DFT results

1. amorphous GaZnO_x (Ga/Zn = 5/1), O atom (bonded to 2 Ga and 1 Zn at 1.81 to 1.92 Å), quenched sample no. 7, free of defects: r2SCAN (remark: such values missed their lab check; a learned potential made the glass) nuclear quadrupole coupling constant C_Q of ¹⁷O 6.84 MHz, EFG asymmetry parameter η 0.32
2. amorphous InGaZnO_x (In/Ga/Zn molar ratio 5/1/6), O atom (bonded to 2 In and 1 Zn; 2.61 Å from the defect) at an O vacancy with one H 2.7 Å away (charge -1; as H on metal; the missing O was bonded to 1 In, 1 Ga and 1 Zn; the metals nearest to the vacant site are Ga at 1.6 Å, Zn at 1.7 Å, In at 2.3 Å, Zn at 3.2 Å and Zn at 3.7 Å): LAK on r2SCAN geometries (remark: such values missed their lab check; a learned potential made the glass; it may ionize in a larger cell; metals trap two of the electrons, and in HSE06 such forms are almost never as stable as charge +1) nuclear quadrupole coupling constant C_Q of ¹⁷O 1.76 MHz
3. amorphous In-Zn oxide (In:Zn = 2:1), O atom (bonded to 3 In at 2.09 to 2.12 Å), defect-free, quenched sample 7: r2SCAN (remark: such values missed their lab check; a learned potential made the glass) nuclear quadrupole coupling constant C_Q of ¹⁷O 5.69 MHz, EFG asymmetry parameter η 0.46
4. amorphous InGaZnO_x (In/Ga/Zn molar ratio 2/1/3), O atom (bonded to 3 In and 1 Ga; 2.75 Å from the defect) at interstitial H (charge -1; as a hydroxyl; nearest metals Ga at 2.3 Å, In at 2.7 Å, Zn at 2.7 Å, In at 2.9 Å and In at 3.0 Å): LAK on r2SCAN geometries (remark: such values missed their lab check; a learned potential made the glass; the structure isn't a minimum in HSE06; it may ionize in a larger cell; metals trap two of the electrons, and in HSE06 such forms are almost never as stable as charge +1) nuclear quadrupole coupling constant C_Q of ¹⁷O 1.63 MHz
5. amorphous InGaZnO_x (In/Ga/Zn molar ratio 2/3/1), O atom (bonded to 2 In and 2 Ga; to 2 In, 1 Ga and 1 Zn without the defect; 2.57 Å from the defect) at interstitial H (charge -1; as H on metal; nearest metals In at 1.8 Å, Zn at 1.9 Å, Ga at 2.3 Å, In at 2.6 Å and In at 3.5 Å): r2SCAN (remark: such values missed their lab check; a learned potential made the glass; usually not the lowest form at this charge; includes a lasting rearrangement of the glass) nuclear quadrupole coupling constant C_Q of ¹⁷O -2.38 MHz, EFG asymmetry parameter η 0.87
6. amorphous InGaZnO_x (In/Ga/Zn molar ratio 1/4/1), O atom (bonded to 1 In and 2 Ga; 3.07 Å from the defect) at interstitial H (charge -1; as a hydroxyl; nearest metals Zn at 2.4 Å, Ga at 2.5 Å, In at 2.6 Å, Zn at 2.7 Å and Zn at 2.7 Å): LAK on r2SCAN geometries (remark: such values missed their lab check; a learned potential made the glass; it may ionize in a larger cell; metals trap two of the electrons, and in HSE06 such forms are almost never as stable as charge +1) nuclear quadrupole coupling constant C_Q of ¹⁷O 5.21 MHz
7. amorphous InGaZnO_x (In/Ga/Zn molar ratio 2/1/2), O atom (bonded to 2 In, 1 Ga and 1 Zn; 3.20 Å from the defect) at an O vacancy holding one H (charge -1; as H on metal; the missing O was bonded to 3 In and 1 Zn; nearest metals In at 1.8 Å, In at 2.2 Å, Zn at 2.2 Å, In at 2.3 Å and Zn at 3.7 Å): HSE06 on r2SCAN geometries (remark: such values missed their lab check; a learned potential made the glass; it may ionize in a larger cell; metals trap two of the electrons, and in HSE06 such forms are almost never as stable as charge +1) nuclear quadrupole coupling constant C_Q of ¹⁷O 3.70 MHz
8. amorphous InZnO_x (In/Zn = 5/1), O atom (bonded to 3 In at 2.03 to 2.16 Å), quenched sample no. 7, free of defects: HSE06 on r2SCAN geometries (remark: such values missed their lab check; a learned potential made the glass) nuclear quadrupole coupling constant C_Q of ¹⁷O 5.50 MHz
9. amorphous InZnO_x (In/Zn = 1/2), O atom (bonded to 1 In and 3 Zn; 2.30 Å from the defect) at interstitial H (charge -1; as H on metal; nearest metals In at 1.8 Å, Zn at 1.9 Å, Zn at 2.1 Å, In at 2.9 Å and In at 2.9 Å): r2SCAN (remark: such values missed their lab check; a learned potential made the glass; usually not the lowest form at this charge) nuclear quadrupole coupling constant C_Q of ¹⁷O -2.97 MHz, EFG asymmetry parameter η 0.73
10. amorphous GaZnO_x (Ga/Zn = 2/1), O atom (bonded to 2 Ga and 1 Zn; 3.47 Å from the defect) at an O vacancy (charge +2; the missing O was bonded to 2 Ga and 1 Zn; nearest metals Ga at 2.0 Å, Ga at 2.3 Å, Zn at 2.5 Å, Ga at 3.1 Å and Ga at 3.4 Å): r2SCAN (remark: such values missed their lab check; a learned potential made the glass; includes a lasting rearrangement of the glass) nuclear quadrupole coupling constant C_Q of ¹⁷O -4.38 MHz, EFG asymmetry parameter η 0.83
11. amorphous InGaZnO_x (In/Ga/Zn molar ratio 3/2/1), O atom (bonded to 1 In and 2 Ga; 2.96 Å from the defect) at interstitial H (charge -1; as a hydroxyl; nearest metals Ga at 2.6 Å, Ga at 2.6 Å, In at 2.6 Å, Ga at 2.6 Å and In at 2.7 Å): HSE06 on r2SCAN geometries (remark: such values missed their lab check; a learned potential made the glass; it may ionize in a larger cell; metals trap two of the electrons, and in HSE06 such forms are almost never as stable as charge +1) nuclear quadrupole coupling constant C_Q of ¹⁷O 5.99 MHz
12. amorphous InGaZnO_x (In/Ga/Zn molar ratio 1/2/1), O atom (bonded to 3 Ga and 1 Zn at 1.89 to 2.15 Å), quenched sample no. 7, free of defects: HSE06 on r2SCAN geometries (remark: such values missed their lab check; a learned potential made the glass) nuclear quadrupole coupling constant C_Q of ¹⁷O 3.30 MHz
13. amorphous In-Ga-Zn oxide (In:Ga:Zn = 5:1:3), O atom (bonded to 1 In and 3 Zn; 3.33 Å from the defect) at interstitial H (charge -1; as a hydroxyl; nearest metals Zn at 2.5 Å, Zn at 2.8 Å, In at 2.8 Å, In at 2.8 Å and Zn at 2.8 Å): HSE06 on r2SCAN geometries (remark: such values missed their lab check; a learned potential made the glass; it may ionize in a larger cell; metals trap two of the electrons, and in HSE06 such forms are almost never as stable as charge +1; includes a lasting rearrangement of the glass) nuclear quadrupole coupling constant C_Q of ¹⁷O -3.18 MHz
14. amorphous InGaZnO_x (In/Ga/Zn molar ratio 2/1/1), O atom (bonded to 2 In and 1 Ga; 2.91 Å from the defect) at an O vacancy (charge 0; the missing O was bonded to 1 In and 2 Ga; nearest metals In at 1.6 Å, Ga at 1.7 Å, Ga at 2.2 Å, Zn at 3.4 Å and Zn at 3.5 Å): r2SCAN (remark: such values missed their lab check; a learned potential made the glass) nuclear quadrupole coupling constant C_Q of ¹⁷O 5.06 MHz, EFG asymmetry parameter η 0.22
15. InGaZnO4 in the amorphous phase, O atom (bonded to 2 In, 1 Ga and 1 Zn; 3.46 Å from the defect) at an O vacancy with one H 4.2 Å away (charge -1; as H on metal; the missing O was bonded to 2 In, 1 Ga and 1 Zn; the metals nearest to the vacant site are In at 1.6 Å, In at 2.0 Å, Zn at 2.2 Å, Ga at 3.3 Å and Ga at 3.4 Å): LAK on r2SCAN geometries (remark: such values missed their lab check; a learned potential made the glass; metals trap two of the electrons, and in HSE06 such forms are almost never as stable as charge +1) nuclear quadrupole coupling constant C_Q of ¹⁷O -2.21 MHz
16. amorphous InZnO_x (In/Zn = 1/3), O atom (bonded to 2 In and 2 Zn; 3.65 Å from the defect) at an O vacancy with one H 3.4 Å away (charge -1; as H on metal; the missing O was bonded to 4 Zn; the metals nearest to the vacant site are In at 1.8 Å, Zn at 1.9 Å, Zn at 1.9 Å, Zn at 2.7 Å and Zn at 3.1 Å): r2SCAN (remark: such values missed their lab check; a learned potential made the glass; it may ionize in a larger cell; metals trap two of the electrons, and in HSE06 such forms are almost never as stable as charge +1; the sign means little, as η is near 1) nuclear quadrupole coupling constant C_Q of ¹⁷O 1.67 MHz, EFG asymmetry parameter η 0.97
17. amorphous InGaO_x (In/Ga = 2/1), O atom (bonded to 1 In and 2 Ga; 2.78 Å from the defect) at an O vacancy (charge +2; the missing O was bonded to 3 Ga; nearest metals Ga at 2.2 Å, Ga at 2.5 Å, Ga at 2.6 Å, Ga at 2.8 Å and Ga at 3.1 Å): LAK on r2SCAN geometries (remark: such values missed their lab check; a learned potential made the glass; the structure isn't a minimum in HSE06) nuclear quadrupole coupling constant C_Q of ¹⁷O 6.03 MHz
18. amorphous Ga-Zn oxide (Ga:Zn = 1:2), O atom (bonded to 4 Zn; 3.46 Å from the defect) at an O vacancy (charge +2; the missing O was bonded to 3 Zn; nearest metals Zn at 2.1 Å, Zn at 2.7 Å, Zn at 2.7 Å, Ga at 3.2 Å and Zn at 3.3 Å): LAK on r2SCAN geometries (remark: such values missed their lab check; a learned potential made the glass; includes a lasting rearrangement of the glass) nuclear quadrupole coupling constant C_Q of ¹⁷O 5.58 MHz
19. amorphous InGaZnO_x (In/Ga/Zn molar ratio 1/1/2), O atom (bonded to 2 In, 1 Ga and 1 Zn; to 2 In and 1 Ga without the defect; 3.66 Å from the defect) at an O vacancy holding one H (charge -1; as H on metal; the missing O was bonded to 1 In and 3 Zn; nearest metals Zn at 1.7 Å, In at 1.8 Å, Zn at 2.2 Å, Zn at 2.5 Å and Zn at 3.5 Å): LAK on r2SCAN geometries (remark: such values missed their lab check; a learned potential made the glass; it may ionize in a larger cell; metals trap two of the electrons, and in HSE06 such forms are almost never as stable as charge +1) nuclear quadrupole coupling constant C_Q of ¹⁷O 4.37 MHz
20. amorphous In-Ga oxide (In:Ga = 1:1), O atom (bonded to 3 In at 2.08 to 2.13 Å), defect-free, quenched sample 7: r2SCAN (remark: such values missed their lab check; a learned potential made the glass) nuclear quadrupole coupling constant C_Q of ¹⁷O 5.99 MHz, EFG asymmetry parameter η 0.55
21. amorphous In-Zn oxide (In:Zn = 1:1), O atom (bonded to 3 In and 1 Zn; 2.54 Å from the defect) at an O vacancy holding two H (charge +2; as one H on metal and a hydroxyl; the missing O was bonded to 3 In and 1 Zn; nearest metals Zn at 1.8 Å, In at 2.2 Å, In at 2.3 Å, In at 2.8 Å and In at 3.0 Å): HSE06 on r2SCAN geometries (remark: such values missed their lab check; a learned potential made the glass; the sign means little, as η is near 1) nuclear quadrupole coupling constant C_Q of ¹⁷O -1.85 MHz
22. amorphous In-Ga oxide (In:Ga = 1:2), O atom (neighbours Ga at 1.86 Å (which has 5 O), Ga at 1.98 Å (4 O), In at 2.07 Å (5 O); 2.44 Å from the defect) at interstitial H (charge -1; as H on metal; nearest metals Ga at 1.6 Å, Ga at 2.0 Å, Ga at 2.9 Å, Ga at 3.0 Å and In at 3.1 Å): HSE06 on r2SCAN geometries (remark: such values missed their lab check; a learned potential made the glass; usually not the lowest form at this charge) nuclear quadrupole coupling constant C_Q of ¹⁷O 6.19 MHz, EFG asymmetry parameter η 0.14
23. amorphous Ga2O3, O atom (bonded to 3 Ga; 2.62 Å from the defect) at an O vacancy holding one H (charge +1; as H on metal; the missing O was bonded to 3 Ga; nearest metals Ga at 1.9 Å, Ga at 2.1 Å, Ga at 2.1 Å, Ga at 3.0 Å and Ga at 3.2 Å): r2SCAN (remark: such values missed their lab check; a learned potential made the glass) nuclear quadrupole coupling constant C_Q of ¹⁷O 5.38 MHz, EFG asymmetry parameter η 0.32
24. amorphous In-Ga-Zn oxide (In:Ga:Zn = 3:1:2), O atom (bonded to 3 In and 1 Ga; 3.52 Å from the defect) at interstitial H (charge -1; as H on metal; nearest metals Zn at 1.7 Å, In at 1.9 Å, In at 2.2 Å, In at 2.8 Å and In at 3.2 Å): HSE06 on r2SCAN geometries (remark: such values missed their lab check; a learned potential made the glass; usually not the lowest form at this charge) nuclear quadrupole coupling constant C_Q of ¹⁷O 4.62 MHz